{"formula": "Ba2InTiS5", "sg": "Cmc21", "xc": "r2SCAN+rVV10", "nearest neighbours (Ti–S) [Å]": 2.33, "nearest neighbours (In–S) [Å]": 2.40, "nearest neighbours (Ba–S) [Å]": 3.09}
{"formula": "RbNiCrCl6", "sg": "P312", "xc": "r2SCAN+U+rVV10", "energy above hull [meV/atom]": 36, "density [g/cm³]": 2.82}
{"formula": "Y2ScRh3", "sg": "P4/mmm", "xc": "r2SCAN", "reflectance (450 nm) [%]": 30, "reflectance (550 nm) [%]": 45, "reflectance (633 nm) [%]": 54, "reflectance (650 nm) [%]": 56}
{"formula": "Hf6ZnAl2", "sg": "P-62m", "xc": "r2SCAN", "colour CIELAB (L*)": 80, "colour CIELAB (a*)": -3, "colour CIELAB (b*)": 6, "colour CIELAB (C*)": 7}
{"formula": "Mn3O4F2", "sg": "C2/m", "xc": "r2SCAN+U", "electrons per atom (filled shells, Mn 3d)": 4.8, "band centre from the valence band top (filled shells, Mn 3d) [eV]": -3.66, "electrons per atom (filled shells, O 2p)": 5.0, "band centre from the valence band top (filled shells, O 2p) [eV]": -2.97, "electrons per atom (filled shells, F 2p)": 5.7, "band centre from the valence band top (filled shells, F 2p) [eV]": -4.89}
{"formula": "Th2Au3Ga", "sg": "Pmm2", "xc": "r2SCAN", "resistivity times mean free path along worst axis [×10⁻¹⁶ Ω m²]": 29.0, "spin polarisation of current [%]": -9}
{"formula": "Sc2Ru5AlB2", "sg": "P4/mbm", "xc": "r2SCAN", "width of hyperbolic range [eV]": 0.00, "mean interband ε2 from 800 to 2500 nm": 44}
{"formula": "Y6UO12", "sg": "R-3", "xc": "r2SCAN", "field gradient Vzz (Y) [×10²¹ V/m²]": -10.6, "field gradient's asymmetry (Y)": 0.35, "field gradient Vzz (U) [×10²¹ V/m²]": 58.6, "field gradient's asymmetry (U)": 0.00}
{"formula": "C4H8ClN3O", "sg": "P21/c", "xc": "r2SCAN+rVV10", "electron effective mass [electron masses]": 4.40}
{"formula": "Nb14IrGa", "sg": "Cmmm", "case": "193Ir Mössbauer spectrum", "xc": "r2SCAN", "isomer shift against Ir metal (Ir) [mm/s]": 1.70}
{"formula": "La8Ga2Bi", "sg": "C2/m", "xc": "r2SCAN", "plasma frequency [eV]": 2.19, "rms Fermi velocity [×10⁵ m/s]": 2.43, "resistivity times mean free path [×10⁻¹⁶ Ω m²]": 26.6, "lowest plasma frequency [eV]": 1.93, "highest plasma frequency [eV]": 2.53, "resistivity times mean free path along best axis [×10⁻¹⁶ Ω m²]": 20.3}
{"formula": "Sr3InCrO6", "sg": "R-3c", "xc": "r2SCAN+U", "mean Bader charge (Sr) [e]": 1.59, "mean Bader charge (In) [e]": 1.80, "mean Bader charge (Cr) [e]": 1.78, "mean Bader charge (O) [e]": -1.39}
{"formula": "EuFe4Al8", "sg": "I4/mmm", "xc": "r2SCAN", "electrons per atom (filled shells, Al 3p)": 2.2, "band centre from the Fermi level (filled shells, Al 3p) [eV]": -3.69}
{"formula": "VMnAlC", "sg": "P-3m1", "xc": "r2SCAN", "electrons per atom (filled shells, C 2p)": 3.3, "band centre from the Fermi level (filled shells, C 2p) [eV]": -4.98}
{"formula": "BaTiS3 (barium titanium sulfide)", "sg": "P21/m", "xc": "r2SCAN+rVV10", "elastic constant (C44) [GPa]": 22.9, "elastic constant (C55) [GPa]": 11.1, "elastic constant (C66) [GPa]": 19.2, "elastic constant (C15) [GPa]": 2.6, "elastic constant (C25) [GPa]": 5.3, "elastic constant (C35) [GPa]": 19.4}
{"formula": "Bi4O5F2", "sg": "P-1", "xc": "r2SCAN shifted to the HSE06 gap + SOC", "onset of direct absorption at 1 per μm [eV]": 3.32, "theoretical onset above band gap [eV]": 0.25, "onset of direct absorption at 10 per μm [eV]": 3.58, "direct absorption at 589 nm [per μm]": 0.00, "efficiency of an ideal solar cell 0.5 μm thick by direct absorption [%]": 2.0}
{"formula": "AuGaS2", "sg": "I-42d", "xc": "r2SCAN shifted to the HSE06 gap", "refractive index at 589 nm (across c)": 3.03, "refractive index at 589 nm (along c)": 2.83}
{"formula": "Ba3Pt2Zn9", "sg": "Immm", "xc": "r2SCAN", "interband ε2 (0.5 eV)": 75, "interband ε2 (0.75 eV)": 39, "interband ε2 (1 eV)": 27, "interband ε2 (1.25 eV)": 20, "interband ε2 (1.5 eV)": 15, "interband ε2 (2 eV)": 12}
{"formula": "YCr(BO3)2", "sg": "R-3", "xc": "r2SCAN + SOC", "orbital moments (spins along c, Cr) [μB]": -0.025, "orbital moments (spins along a, Cr) [μB]": -0.027}
{"formula": "K3Ac2NpSe6", "sg": "C2/m", "xc": "r2SCAN+rVV10 shifted to the HSE06 gap", "theoretical onset above band gap [eV]": 0.28, "onset of direct absorption at 10 per μm [eV]": 4.27, "direct absorption at 589 nm [per μm]": 0.00, "efficiency of an ideal solar cell 0.5 μm thick by direct absorption [%]": 8.6}
{"formula": "Sr2Rh6As5", "sg": "I4/mmm", "xc": "r2SCAN", "plasma frequency [eV]": 3.36, "rms Fermi velocity [×10⁵ m/s]": 4.33, "resistivity times mean free path [×10⁻¹⁶ Ω m²]": 19.9, "lowest plasma frequency [eV]": 2.63, "highest plasma frequency [eV]": 3.67, "resistivity times mean free path along best axis [×10⁻¹⁶ Ω m²]": 16.9}
{"formula": "NbOsTe4", "sg": "Pmn21", "xc": "r2SCAN+rVV10", "states at the Fermi level per eV per atom of its element (Os 5d)": 0.65, "states at the Fermi level per eV per atom of its element (Nb 4d)": 0.40, "states at the Fermi level per eV per atom of its element (Te 5s)": 0.010, "states at the Fermi level per eV per atom of its element (Te 5p)": 0.28}
{"formula": "Ba4Ru3PoO12", "sg": "C2/m", "xc": "r2SCAN shifted to the HSE06 gap", "theoretical onset above band gap [eV]": 0.09, "onset of direct absorption at 10 per μm [eV]": 1.57, "direct absorption at 589 nm [per μm]": 9.2, "efficiency of an ideal solar cell 0.5 μm thick by direct absorption [%]": 28.6}
{"formula": "Hg·NH3", "sg": "Aem2", "xc": "HSE06", "theoretical band gap [eV]": 0.0}
{"formula": "Zr3InN", "sg": "Pmmm", "xc": "r2SCAN", "nearest neighbours (Zr–N) [Å]": 2.19, "nearest neighbours (Zr–In) [Å]": 3.20}
{"formula": "Y5Si2Te2", "sg": "Cmce", "xc": "r2SCAN+rVV10", "elastic constant (C11) [GPa]": 133, "elastic constant (C12) [GPa]": 36.4, "elastic constant (C13) [GPa]": 38.5, "elastic constant (C22) [GPa]": 128, "elastic constant (C23) [GPa]": 20.7, "elastic constant (C33) [GPa]": 127}
{"formula": "MgMo2O2(PO4)2", "sg": "P1", "xc": "r2SCAN+U", "magnetic moment [μB per atom]": 0.0}
{"formula": "Ca6As2PS", "sg": "P21/c", "xc": "r2SCAN+rVV10", "states at the Fermi level per eV per atom of its element (Ca 3d)": 0.18, "states at the Fermi level per eV per atom of its element (As 4s)": 0.006, "states at the Fermi level per eV per atom of its element (As 4p)": 0.049, "states at the Fermi level per eV per atom of its element (P 3p)": 0.025, "states at the Fermi level per eV per atom of its element (S 3p)": 0.012}
{"formula": "HfZr9In2", "sg": "P4/mmm", "xc": "r2SCAN", "electrons per atom (filled shells, Hf 5d)": 2.9, "band centre from the Fermi level (filled shells, Hf 5d) [eV]": -1.45, "electrons per atom (filled shells, Zr 4d)": 3.1, "band centre from the Fermi level (filled shells, Zr 4d) [eV]": -1.42, "electrons per atom (filled shells, In 5s)": 1.1, "band centre from the Fermi level (filled shells, In 5s) [eV]": -6.27}
{"formula": "YZrSn", "sg": "P4/nmm", "xc": "r2SCAN", "interband ε2 (3 eV)": 10, "interband ε2 (5 eV)": 9.9}
{"formula": "Mg5Ge2Bi2", "sg": "Cmce", "xc": "r2SCAN", "nearest neighbours (Ge–Ge) [Å]": 2.60, "nearest neighbours (Mg–Ge) [Å]": 2.68, "nearest neighbours (Mg–Bi) [Å]": 3.05}
{"formula": "MnSbO", "sg": "P4/nmm", "xc": "r2SCAN+rVV10", "electrons per atom (filled shells, Mn 3d)": 5.2, "band centre from the Fermi level (filled shells, Mn 3d) [eV]": -3.59, "electrons per atom (filled shells, Sb 5s)": 1.7, "band centre from the Fermi level (filled shells, Sb 5s) [eV]": -9.28, "electrons per atom (filled shells, Sb 5p)": 3.3, "band centre from the Fermi level (filled shells, Sb 5p) [eV]": -2.97}